interstitial H at the coincidence interface of Si-terminated CoSi2(111) with β-Si3N4(0001) (most stable interstitial site, one solute atom per 0.49 nm², matched at 4:1 surface cells, rotated by 0°, Si3N4 strained by -1.2% and -1.2%) was studied in r2SCAN (remark: not checked against measurements; an idealized interface, with no sites tried inside the Si3N4), where its solute segregation energy from a bulk interstitial position in CoSi2 (negative for binding) equals -1.54 eV.
Within RPBE, interstitial H at the Σ3 (112)[1-10] symmetric tilt grain boundary in fluorite CoSi2 (one solute atom per 1.04 nm²) (remark: not checked against measurements) is found to have a minimum segregation energy over all sites, referenced to an interstitial site in bulk CoSi2 (negative = attractive) of -0.43 eV.
O interstitial at the coincidence-site interface between Si-terminated CoSi2(111) and N-terminated WC-type TaN(0001) (one solute atom per 0.86 nm², matched at 7:12 surface cells, rotated by 10.9°, TaN strained by -2.2% and -2.2%) was studied in RPBE (remark: not checked against measurements; an idealized interface, with no sites tried inside the TaN; a lower structure may exist; the clean interface may be only metastable), where its minimum segregation energy over all sites, referenced to an interstitial site in bulk CoSi2 (negative = attractive) equals -1.30 eV.
interstitial H at the coincidence interface of Si-terminated CoSi2(111) with bcc Ta(110) (one solute atom per 1.22 nm², matched at 5:8 surface cells, rotated by 24.7°, Ta strained by 0.5% and -1.5%) was studied in r2SCAN (remark: not checked against measurements; an idealized interface, with no sites tried inside the Ta), where its minimum segregation energy over all sites, referenced to an interstitial site in bulk CoSi2 (negative = attractive) equals -1.28 eV.
Within r2SCAN, O_i at the CoSi2(111)/Ru(0001) CSL interface (Si-terminated CoSi2) (one solute atom per 0.86 nm², matched at 7:13 surface cells, rotated by 5.2°, Ru strained by 2% and 2%) (remark: not checked against measurements; an idealized interface, with no sites tried inside the Ru) is found to have a minimum segregation energy over all sites, referenced to an interstitial site in bulk CoSi2 (negative = attractive) of -0.72 eV.
Within r2SCAN, hydrogen incorporated interstitially at the coincidence phase boundary between (111)-oriented CoSi2 and (111)-oriented cubic (3C) SiC with each terminated by Si (most stable interstitial site, one solute atom per 1.10 nm², matched at 9:13 surface cells, rotated by 13.9°, SiC strained by 1.5% and 1.5%) (remark: not checked against measurements; an idealized interface, with no sites tried inside the SiC) is found to have a solute segregation energy from a bulk interstitial position in CoSi2 (negative for binding) of -1.13 eV.
interstitial B at the coincidence interface of Si-terminated CoSi2(111) with two sheets of graphene (most stable interstitial site, one solute atom per 1.10 nm², matched at 3:7 surface cells, rotated by 10.9°, graphene strained by 0.1% and 0.1%) was studied in r²SCAN+rVV10 (remark: not checked against measurements; an idealized interface, with no sites tried inside the graphene), where its solute segregation energy from a bulk interstitial position in CoSi2 (negative for binding) equals -1.86 eV.